| compound | space group | system | theory | remark | result | measured |
|---|---|---|---|---|---|---|
| GaAlO₃ | Cm | +2.25% biaxial strain in the (001) plane | GGA-PBEsol | - | volume per atom 10.3 A^3/atom | - |
| CsCl-type RuSi | Pm-3m | -1% uniaxial strain along [110] | GGA-PBE | - | volume per atom 12.6 A^3/atom | - |
| AlBN₂ | P6̄m2 | at 1 GPa | PBE+D3(BJ) | - | electron effective mass 0.68 m0 | - |
| Sr2TiSnO6 | P4mm | - | GGA-PBE | doubtful: it includes the strain energy of another functional's geometry | formation enthalpy -2.57 eV/atom | - |
| YCr2B6 | Immm | - | SevenNet-l3i5 (machine-learned potential) | - | formation enthalpy -0.59 eV/atom | - |
| Sc₂PBr₃ | P4/mmm | - | revPBE | - | calculated band gap 0.00 eV | - |
| Pb5Ge3O8 | Cm | at 1 GPa | DFT-LDA | - | calculated lowest direct band-gap energy E_dir 1.140 eV | - |
| Sr₂ZrPbO₆ | P4/m | - | GGA-PBEsol | - | calculated band gap 1.47 eV | - |
| LiAgO | F4̄3m | - | MACE-MPA-0 (machine-learned potential) | without LO-TO splitting | highest-frequency Γ mode without LO–TO splitting 256 cm^-1 | - |
| BeZnSeTe | Pmm2 | - | PET-MAD-S 1.6+D3(BJ) (machine-learned potential) | - | volume per atom 23.0 A^3/atom | - |
| Cd₂HgTe₃ | Imm2 | - | HSE06@PBE | - | calculated lowest direct band-gap energy E_dir 0.713 eV | - |
| Mg₃SSeTe | P3m1 | +0.5% uniaxial strain along [11-20] | r2SCAN+rVV10 | - | hole eff. mass (directional harmonic avg.) 0.524 m0 | - |
| rutile-type ZrO2 | P42/mnm | on the lattice of SnO2 | GGA-PBEsol | without LO-TO splitting | highest-frequency Γ mode without LO–TO splitting 771 cm^-1 | unstrained ZrO2 (monoclinic, P21/c): highest zone-centre phonon = 757 cm⁻¹ (highest Raman-active mode, Raman spectroscopy) |
| LaScO3 | C2/m | -1% biaxial strain in the (100) plane | r²SCAN | - | maximum first-shell bond length around scandium 2.220 Å; εzz (z normal to the (100) plane) 0.941 % | - |
| TaW4C5 | P-6m2 | +4.5% biaxial strain in the (0001) plane | GGA-PBE | - | density of states within about 0.2 eV of the Fermi energy 0.288 states/eV per atom | - |
| CdAl₂S₄ (cadmium thioaluminate) | Fd3̄m | on the lattice of CdAl2Se4 | GGA-PBE | - | nearest-neighbor distance averaged over all atoms 2.589 Å; average distance from the S site to its 4 nearest neighbors 2.601 Å | - |
| HgS₂ | Pa3̄ | - | GGA-PBE | - | volume per atom 23.3 A^3/atom | - |
| cubic perovskite lanthanum aluminate | - | -3% biaxial strain in the (110) plane | HSE06@PBE | - | calculated lowest direct band-gap energy E_dir 4.907 eV | unstrained LaAlO3 (perovskite, R-3c): band gap = 5.6 eV |
| Ba3SrZr2O8 | Amm2 | - | mBJ | - | calculated lowest direct band-gap energy E_dir 4.082 eV | - |
| SnZrS₃ | R3m | - | GGA-PBEsol | - | formation enthalpy -1.02 eV/atom | - |
| LiNbO3-type magnesium metastannate | - | -3% uniaxial strain along [0001] | rigid-ion Morse (force field) | without LO-TO splitting | highest-frequency Γ mode without LO–TO splitting 814 cm^-1 | - |
| Ba₂GdTl₁₀In | Immm | - | PBE+U | - | calculated band gap on the k-point mesh, which may exceed the true gap (0 if below 0.1 eV) 0.00 eV | - |
| CoC2N2S2 | - | sheet, +3% biaxial strain in its plane | GGA-PBE | - | electron work function 4.64 eV | - |
| Sn₃Sb₄ | I4̄3d | at 3 GPa | GGA-PBEsol | - | crystallographic density Dx 7.724 g/cm³; nearest-neighbor distance averaged over all atoms 2.996 Å; minimum distance from Sn to any other atom 2.996 Å | - |